{"compound": "SnSe2(210) slab", "space_group": "No. 205", "method": "r²SCAN+rVV10", "surface energy [J/m2]": 0.20}
{"compound": "RuIn2SbO8", "space_group": "No. 13", "method": "DFT (r2SCAN)", "volume [Å³/atom]": 11.9}
{"compound": "Ni16Ca5H19", "space_group": "No. 123", "method": "DFT (r2SCAN)", "largest atomic moment [μB]": 0.86, "magnetisation [T]": 0.20, "size of the spin polarisation at Fermi level [%]": 43, "lead of parallel spins over the best other order [meV per magnetic atom]": 85}
{"compound": "NiCu2GeS4", "space_group": "No. 42", "method": "DFT (r2SCAN)", "volume [Å³/atom]": 18.0}
{"compound": "AlCuYP", "space_group": "No. 115", "method": "r²SCAN+rVV10", "volume [Å³/atom]": 18.3}
{"compound": "YNiCoO4", "space_group": "P-1", "method": "r²SCAN+U", "largest atomic moment [μB]": 1.63, "magnetisation [T]": 0.00, "lead of parallel spins over the best other order [meV per magnetic atom]": -18}
{"compound": "GaNi6Co", "space_group": "No. 166", "method": "DFT (r2SCAN)", "formation energy [eV/atom]": -0.12}
{"compound": "Pd2ZrO6", "space_group": "Pca21", "system": "no spin", "method": "r²SCAN+U", "calculated least direct gap [eV]": 0.52}
{"compound": "Cu2NiTi3", "space_group": "No. 164", "method": "DFT-PBEsol", "shear modulus [GPa]": 18, "Young's modulus [GPa]": 51}
{"compound": "BiCdNa(201) slab", "space_group": "No. 62", "method": "DFT (r2SCAN)", "work function [eV]": 3.49}
{"compound": "TiB4", "space_group": "No. 194", "method": "DFT (r2SCAN)", "shear modulus [GPa]": 175, "Young's modulus [GPa]": 417}
{"compound": "In5Mn2Hf4", "space_group": "No. 10", "method": "DFT (r2SCAN)", "bulk modulus [GPa]": 92}
{"compound": "ordered Mg0.25Zn0.75O", "space_group": "No. 221", "method": "the RPA on the bulk modulus (on r²SCAN's orbitals)", "bulk modulus by the RPA [GPa]": 185}
{"compound": "PdCu3O4", "space_group": "No. 69", "method": "r²SCAN+U", "formation energy [eV/atom]": -0.79}
{"compound": "Br2O3", "space_group": "No. 2", "method": "diffusion Monte Carlo on cohesion (with LDA's fixed nodes, against r²SCAN+rVV10)", "correction by diffusion Monte Carlo to the cohesive energy [eV per atom]": -0.30}
{"compound": "Al8IrRh7", "space_group": "No. 160", "method": "DFT (r2SCAN)", "volume [Å³/atom]": 13.7}
{"compound": "ScNiAg3Bi3", "space_group": "Pmm2", "system": "no spin", "method": "r²SCAN+rVV10", "density [g/cm³]": 9.71, "cohesive energy [eV/atom]": 3.48, "states at Fermi level [per eV per atom]": 0.285}
{"compound": "SnIn2O4", "space_group": "No. 90", "method": "r²SCAN+rVV10", "net magnetic moment [μB/atom]": 0.00}
{"compound": "Mg3Ru2In5", "space_group": "P21", "method": "DFT (r2SCAN)", "volume [Å³/atom]": 23.8}
{"compound": "SrPb2SnTeSe3", "space_group": "Pmmm", "method": "r²SCAN+rVV10", "density [g/cm³]": 6.74, "energy above competing phases [meV/atom]": 62, "cohesive energy [eV/atom]": 3.72, "states at Fermi level [per eV per atom]": 0.00}
{"compound": "Re3La2O9", "space_group": "No. 165", "system": "transition: Néel", "method": "HSE06 fit to orders", "mean-field Néel temperature by the fit to orders in HSE06 [K]": 1761, "Curie-Weiss temperature by the fit to orders in HSE06 [K]": -2005, "magnon bandwidth by the fit to orders in HSE06 [meV]": 335, "magnon speed by the fit to orders in HSE06 [km/s]": 74.1}
{"compound": "ThFeN2", "space_group": "No. 123", "method": "DFT (r2SCAN)", "shear modulus [GPa]": 105, "Young's modulus [GPa]": 267}
{"compound": "AlFe2Si", "space_group": "No. 4", "method": "DFT (r2SCAN)", "formation energy [eV/atom]": -0.24}
{"compound": "CoGaGeO5", "space_group": "P-1", "method": "r²SCAN+U", "density [g/cm³]": 5.82}